the fragmentation of adsorbed C2H5 into CH3 and CH2 adspecies on Si-terminated NiSi2(111) was studied in harmonic transition-state theory on rev-vdW-DF2 (remark: this method missed its lab check on barriers), where its log10 of the forward rate constant in s⁻¹ at 200 °C equals -14.0, its log10 of the forward rate constant in s⁻¹ at 300 °C equals -9.3, its log10 of the forward rate constant in s⁻¹ at 400 °C equals -5.9 and its lg(k_rev/s⁻¹) at 300 °C, site-normalised, unit coverages equals -5.9. The reaction CH3* + H* → CH4(g) (recombinative desorption) at facing atoms of two dimer rows (Ge-CH3 and Ge-H) on otherwise hydrogen-covered silicon (001)-(2×1) surface (2.36 nm² supercell) was studied in rev-vdW-DF2//r²SCAN+rVV10 (remark: not checked against measurements; a state with two lone dangling bonds may have a lower, spin-polarized form), where its overall reaction energy, products separated equals 1.29 eV, its ΔEr to the adsorbed product state, prior to desorption equals 1.14 eV and its product desorption energy equals 0.15 eV. Within PBEsol, the band of the skeletal bend at C bonded to three C and Hf (mixed with the C-C stretch of CH3 bonded to C; 4 modes per cell) at the reacting site after the step O-H* + Hf(MeCp)2Me(OMe) → O-Hf(MeCp)2(OMe)* + CH4 on α-cristobalite SiO2(101) with 4.9 single silanols per nm² (1.6 nm² cell) (remark: not checked against measurements; the product may have lower forms) is found to have an integrated IR absorption intensity per cell, polarised along the surface normal of 0.5 km/mol. Within optB88-vdW//rev-vdW-DF2, Al(CH3)3Cl(ads) → Al(CH3)3(ads) + Cl(ads) on NiAl(110) with mixed Al/Ni termination (remark: the same calculation in rev-vdW-DF2 missed its lab check; only an estimate, as no saddle converged) is found to have a forward activation barrier from the adsorbed reactant of 0.25 eV. Within RPBE on r²SCAN geometries, V-for-W substitution in amorphous WN (averaged over sites) (remark: not checked against measurements; a learned potential made the glass; sites were chosen for an easy hop of the host's atom) is found to have an impurity–vacancy binding energy with a neighboring V_W (positive values mean attraction) of -0.21 eV, a vacancy-mediated migration barrier into an adjacent W vacancy of 0.62 eV and a vacancy-assisted diffusion activation energy measured from the W self-diffusion value (difference of migration barriers, less the binding to the vacancy) of -0.34 eV. the NiSi2(111)/3C-SiC(111) coincidence interface (Si/Si termination) containing interstitial N (1 solute per 1.13 nm², 9:13 surface unit cell match, twist angle 13.9°, SiC strain 2.9% and 2.9%) was studied in PBEsol (remark: the same calculation in r2SCAN missed its lab check; an idealized interface, with no sites tried inside the SiC; the conductor would break within itself first), where its Rice-Wang change in work of separation per solute atom, solute on the NiSi2 fracture surface (negative if embrittling) equals 0.71 eV. A surface O atom (bonded to Ga and In, and to In of the adsorbate; 0.5 Å below the adsorbate-free surface's top heavy atom) beside the adsorbed product of the step O-H* + In(acac)3 → O-In(acac)2* + Hacac on amorphous InGaZnO4 with 6.9 OH per nm² (coverage 0.86 per nm²) was studied in r²SCAN on r²SCAN+rVV10 geometries (remark: one small patch, and a learned potential made the glass; the surface is metastable, as it has a lower form; the product may have lower forms), where its initial-state Bader charge of O (no core hole) equals -1.25 e and its q_Bader(O) with the core hole (hole charge included) equals -0.77 e. a two-atom system of uncharged Cd and Ta in free space (lowest-lying state found, unrestricted orbitals) was studied in scalar-relativistic r²SCAN, where its expectation value of S² at a separation of 0.4 Å equals 1.78, its expectation value of S² at a separation of 0.45 Å equals 3.76, its expectation value of S² at a separation of 0.5 Å equals 3.76, its expectation value of S² at a separation of 0.6 Å equals 8.76, its expectation value of S² at a separation of 0.7 Å equals 3.77 and its expectation value of S² at a separation of 0.8 Å equals 3.77. Within a collision-limit estimate on r²SCAN-D4//PBE0-D3(BJ), the gas-phase reaction AlCl2(OMe) → AlCl(OMe) + Cl (remark: not checked against measurements) is found to have a log10 of an upper bound on the high-pressure rate constant in s⁻¹ at 200 °C of -36.1, a log10 of an upper bound on the high-pressure rate constant in s⁻¹ at 300 °C of -26.9 and a log10 of an upper bound on the high-pressure rate constant in s⁻¹ at 400 °C of -20.4. Within PBE0-D4//rev-vdW-DF2, solid Fe(C8H18N)2 (C8H18N has SMILES CC(C)(C)[N-]C(C)(C)C) (crystal of discrete molecules, P212121, 4 f.u. per primitive cell) (remark: the same calculation in rev-vdW-DF2 missed its lab check on differences between like compounds; the crystal's structure is less sure, from a coarse mesh) is found to have an electronic sublimation energy (no vibrational corrections) of 108.2 kJ mol⁻¹, a molar enthalpy of sublimation at T = 298 K, taken as the electronic sublimation energy minus 2RT of 103.3 kJ mol⁻¹ and a change in D4 dispersion energy on sublimation (static, gas minus crystal) of 111.5 kJ mol⁻¹. Within ωB97M-V//r²SCAN+rVV10, C2H2 adsorbed on hydroxylated monoclinic HfO2(-111), with 2.3 terminal OH and 2.3 bridging OH per nm² (coverage 0.76 per nm², intact) (remark: not checked against measurements; a bond of the surface opens) is found to have an E_slab+ads − E_slab − E_ads,free of -0.63 eV. the gas-phase reaction FeCp2 + HF → FeCpF + CpH was studied in PBE0-D3(BJ) (remark: not checked against measurements), where its heat of reaction at 298 K (ΔH, negative if exothermic) equals 52.9 kJ mol⁻¹ and its entropy change of the reaction at 298 K and 1 bar equals 105 J/(mol K). Within r²SCAN, decohesion at a (0001) layer of titanium atoms substituting for ruthenium in Ru (#194) (1 Ti per 4 primitive in-plane unit cells (planar density 3.95 × 10¹⁴ cm⁻²), electrically neutral cell, fracture plane between layers initially 2.13 Å apart) (remark: this method missed its lab check) is found to have an E_seg per Ti atom (bulk → relaxed cleavage surface, negative values weaken cohesion) of -0.21 eV and a relative change in relaxed work of separation with respect to the pure crystal of -2.4 %. Within LDA, Al,Si-codoped m-Hf0.5Zr0.5O2 (P21/c), 12.5% Al and 6.25% Si per cation site, compensating V_O on 3.12% of O sites (unstressed, disorder represented by a single Hf13Zr13Al4Si2O62 quasirandom cell) (remark: not checked against measurements) is found to have a pseudocubic short-axis length of 5.038 Å, a pseudocubic lattice parameter bpc, with apc ≤ bpc ≤ cpc of 5.075 Å and a longest pseudocubic lattice constant of 5.254 Å. Within rev-vdW-DF2, the splitting of SiClOH* into OH* and SiCl* on the tetragonal WSi2(112) surface with silicon as the outermost layer (remark: this method missed its lab check) is found to have a forward activation barrier from the adsorbed reactant of 0.40 eV. Within LC-ωPBE-D3(BJ)/SMD//B3LYP-D4, the aqueous oxidation of the Si-Si bond of Si(SiH3)(OH)F-SiH3 (a cluster model of silicon) by H2O2 (3 further explicit waters, etchant at 1 mol/L, multistep oxidation) (remark: this method missed its lab check; the change with temperature is unreliable) is found to have a log10 of the per-bond transition state theory rate in s⁻¹ at 80 °C in 1 M etchant of -5.5. Ethanol adsorbed on wurtzite-type CoO(0001) surface with a bridging OH coverage of 5.7 nm⁻² (model of the native oxide of Co) (surface cell area 1.40 nm²) was studied in HSE06-D3(BJ)//r²SCAN+rVV10 (remark: not checked against measurements; includes a rearrangement of the surface), where its E_ads of the molecule (negative = bound) equals -1.13 eV. polar orthorhombic Hf0.5Zr0.5O2 doped with 6.25% Y (cation-site basis) with both compensating (1.56%) and uncompensated (3.12%) vacancies on the O sites (unstressed, disorder represented by a single Hf15Zr15Y2O61 quasirandom cell) was studied in r²SCAN+rVV10 (remark: not checked against measurements), where its unit-cell parameter a equals 5.260 Å, its cell length b equals 5.053 Å and its cell parameter c equals 5.077 Å. Within PBEsol on r²SCAN geometries, Li interstitial at the (0001) I1 stacking fault in AlN (#186) (defect charge of +1) (remark: not checked against measurements) is found to have a minimum segregation energy over sites in the planar fault, for the side of the polar fault on which the defect has the lower energy, negative if bound to the fault of -0.203 eV. Within r²SCAN+rVV10, the reaction B-N + H2 → B-H + H-N of one molecule with one B-N bond in amorphous sp²-BN (search over bonds of this kind, lowest result) (remark: barely checked against measurements; the glass is a bond-switching model; probably about 0.2 eV too low, to judge by coupled cluster on molecules; the H passes by way of another atom) is found to have a barrier height ΔE‡ relative to the infinitely separated molecule and glass of 0.19 eV. Within r²SCAN+rVV10, TiCl4 on unpassivated, bare Nb(110) (molecular adsorption, coverage 0.81 nm⁻²) is found to have a length of the shortest adsorbate-to-surface Ti-Nb bond of 2.60 Å, a length of the shortest adsorbate-to-surface Cl-Nb bond of 2.67 Å and a largest change in Ti–Cl bond distance upon adsorption of 0.302 Å. Within r²SCAN+rVV10//rev-vdW-DF2, MoH(EtCp)2 adsorbed on Mo(110) (remark: the same calculation in rev-vdW-DF2 missed its lab check) is found to have a reaction energy of formation from solid molybdenum, gaseous CH4 and gaseous H2 of 11.00 eV. the Σ5 (430)/(100)[001] asymmetric tilt grain boundary in fcc Au was studied in RPBE (remark: the same calculation in r2SCAN missed its lab check), where its γGB equals 0.321 J/m2. the gas-phase dissociation SiCl(OEt) → SiCl + OEt was studied in r²SCAN-D4//ωB97X-D3(BJ) (remark: not checked against measurements; a structure keeps a stray imaginary mode), where its energy required to break the bond at T = 0 K equals 4.53 eV.